{"formula": "ScZr4Tl intermetallic", "sg": "#65", "xc": "r2SCAN+rVV10", "enthalpy of formation [eV per atom]": -0.15}
{"formula": "Ti3Zn2Al intermetallic", "sg": "#123", "xc": "DFT-r2SCAN", "enthalpy of formation [eV per atom]": -0.30}
{"formula": "zinc tin sulfide (Zn2SnS4)", "sg": "#82", "xc": "DFT (LDA)", "enthalpy of formation [eV per atom]": -0.71}
{"formula": "half-Heusler ScAuPb", "xc": "DFT-r2SCAN", "enthalpy of formation [eV per atom]": -0.68}
{"formula": "Al2B3P4Sb", "sg": "#160", "xc": "r2SCAN+SOC", "enthalpy of formation [eV per atom]": -0.19}
{"formula": "ScZn2In intermetallic", "sg": "#123", "xc": "OFR2", "enthalpy of formation [eV per atom]": -0.31}
{"formula": "ZrPdSn intermetallic", "sg": "#186", "xc": "PET-OMAD-S (machine-learned potential)", "enthalpy of formation [eV per atom]": -0.79}
{"formula": "Ti3Cu4Ge2", "sg": "P-62m", "xc": "DFT-HSE06", "enthalpy of formation [eV per atom]": -0.35}
{"formula": "In4NP3", "sg": "#160", "xc": "r2SCAN+D3(BJ)-ATM", "enthalpy of formation [eV per atom]": -0.17}
{"formula": "Sr2CaCu intermetallic", "sg": "#99", "xc": "DFT-PBEsol", "enthalpy of formation [eV per atom]": 0.05}
{"formula": "KYSTe", "sg": "R3m", "xc": "DFT-HSE06", "enthalpy of formation [eV per atom]": -1.82}
{"formula": "CrRh4", "sg": "I4/m", "xc": "rev-vdW-DF2", "remark": "doubtful: it includes the strain energy of another functional's geometry", "enthalpy of formation [eV per atom]": -0.05}
{"formula": "SnHgS2", "sg": "P-3m1", "xc": "DFT-HSE06", "remark": "doubtful: it includes the strain energy of another functional's geometry", "enthalpy of formation [eV per atom]": -0.29}
{"formula": "TaMo3C2N2", "sg": "#156", "xc": "DFT-HSE06", "remark": "doubtful: it includes the strain energy of another functional's geometry", "enthalpy of formation [eV per atom]": -0.30}
{"formula": "ZrCuAl5 intermetallic", "sg": "#123", "xc": "DFT-HSE06", "enthalpy of formation [eV per atom]": -0.30}
{"formula": "CaMgNb2B8", "sg": "Immm", "xc": "DFT-r2SCAN", "enthalpy of formation [eV per atom]": -0.56}
{"formula": "Nb2PtPd intermetallic", "sg": "#123", "xc": "DFT-r2SCAN", "enthalpy of formation [eV per atom]": -0.52}
{"formula": "ordered Cd0.5Mg0.5O", "sg": "#194", "xc": "SCAN+rVV10", "enthalpy of formation [eV per atom]": -1.41}
{"formula": "cadmium zinc mercury telluride (Cd2ZnHgTe4)", "sg": "#6", "xc": "DFT-HSE06", "enthalpy of formation [eV per atom]": -0.51}
{"formula": "rubidium rhodium fluoride (Rb3RhF6)", "sg": "#148", "xc": "PET-MAD-S 1.6 (machine-learned potential)", "enthalpy of formation [eV per atom]": -2.62}
{"formula": "titanium indium nitride (Ti3InN)", "sg": "#47", "xc": "SCAN", "enthalpy of formation [eV per atom]": -1.05}
{"formula": "LaAgGa2Al", "sg": "I-4m2", "xc": "DFT-HSE06", "enthalpy of formation [eV per atom]": -0.59}
{"formula": "ordered Mg0.25Cd0.75O", "sg": "#139", "xc": "DFT-PBEsol", "enthalpy of formation [eV per atom]": -1.46}
{"formula": "TlSeS", "sg": "#14", "xc": "DFT (LDA)", "enthalpy of formation [eV per atom]": -0.07}
{"formula": "RbPSSe2", "sg": "Immm", "xc": "TM", "enthalpy of formation [eV per atom]": -0.63}
{"formula": "titanium copper zinc germanide (TiCuZnGe)", "sg": "#47", "xc": "PET-OMAD-S (machine-learned potential)", "enthalpy of formation [eV per atom]": -0.35}
{"formula": "MgCd2Sn", "sg": "P4/mmm", "xc": "SevenNet-l3i5 (machine-learned potential)", "enthalpy of formation [eV per atom]": -0.05}
{"formula": "SiSSe", "sg": "#24", "xc": "rSCAN", "enthalpy of formation [eV per atom]": -0.62}
{"formula": "TaNb3W2C3", "sg": "P3m1", "xc": "DFT-PBEsol", "enthalpy of formation [eV per atom]": -0.44}
{"formula": "yttrium lutetium hydride (YLuH4)", "sg": "#123", "case": "periodic 1/1 multilayer", "xc": "optB88-vdW", "enthalpy of formation [eV per atom]": -0.76}
{"formula": "Ca2O2BrCl2", "sg": "C2/m", "xc": "DFT-r2SCAN", "enthalpy of formation [eV per atom]": -2.05}
{"formula": "Hf4CuZn intermetallic", "sg": "#123", "xc": "DFT-HSE06", "enthalpy of formation [eV per atom]": -0.16}